DFT results

At the MS1 level, Zr2BAs (Cmcm) shows a DOS within ~0.2 eV of EF of 0.378 states/eV per atom. At the PBEsol+DMFT level, Ca2NiAu3Ga4 (P-4m2) shows a largest screened d-shell local moment in the paramagnetic phase of 0.090 μB, a largest instantaneous d-shell magnetic moment of 0.966 μB and a mass enhancement m*/m of 1.090. At the r2SCAN level, Y2CoFeCSi2 (Cm) shows a ρ of 5.619 g cm⁻³, an average nearest-neighbor distance of 2.140 angstrom, a cell length a of 10.51 angstrom, a lattice parameter b of 3.878 angstrom, a unit cell dimension c of 6.773 angstrom and an angle β between the conventional lattice vectors a and c of 129.4 deg. At the optPBE-vdW level, YCoZn4 (F-43m) (7.5 GPa) shows a calculated band-gap energy of 0.27 eV. At the MACE-MPA-0 (machine-learned potential) level, Hf3Zr2In3 (Immm) (in the Hf3Ti2In3 lattice) shows a bulk modulus B0 of 146 GPa. According to DD-r2SCANH, C2H6Cl2SO (P21) (2 GPa) has a calculated band-gap energy of 4.89 eV. According to LDA, Sr2PtCoSi2 (P-4m2) has an E_form of -0.67 eV atom⁻¹. According to r2SCAN, Ir2CdGa (Fm-3m) has a bulk modulus B0 of 216 GPa. At the PBEsol level, WMo2 (P-1) (5 GPa) shows an atomic volume of 15.2 A^3/atom. At the r2SCAN+D3(BJ) level, Na2I3BrF2 (I4mm) (remark: doubtful: it includes the strain energy of another functional's geometry) shows an E_form of -1.44 eV atom⁻¹. At the AM05 level, Ba2AgSbO6 (I4/m) ([001] axis strained uniaxially by -2.4%) shows a calculated lowest direct band-gap energy E_dir of 0.914 eV. According to SevenNet-l3i5 (machine-learned potential), Sc5Hf3C8 (R-3m) has an elastic constant C44 of 132.0 GPa, a Poisson's ratio νH in the Hill approximation of 0.209, a speed of sound (longitudinal, polycrystalline) of 7.017 km s⁻¹, a transverse elastic wave velocity in the polycrystal of 4.258 km s⁻¹ and an elastic-constant Debye temperature TD of 600.1 K.